First-principles data

D022 TaPt3 in I4/mmm by hybrid DFT (HSE06) => Debye characteristic temperature from elastic data 330.2 K
AlInB₂P₄ in Pm, no. 6 by PET-OMat-S (machine-learned potential) => Debye characteristic temperature from elastic data 515.0 K
YSi₂NbO₈ in I4̄, no. 82 by DFT (PBEsol) => Debye characteristic temperature from elastic data 677.9 K
Sn₇Ge₆Si₃ in Pm, no. 6 by SevenNet-l3i5 (machine-learned potential) => Debye characteristic temperature from elastic data 213.8 K